Cs2CrCl4 (I4/mmm): calculated and measured properties

Lattice constant a. Calculations give 5.029 Å with PBEsol. Experiment gives 5.215 Å (tetragonal).

Lattice constant c. Calculations give 16.45 Å with PBEsol. Measurements give 16.46 Å (tetragonal).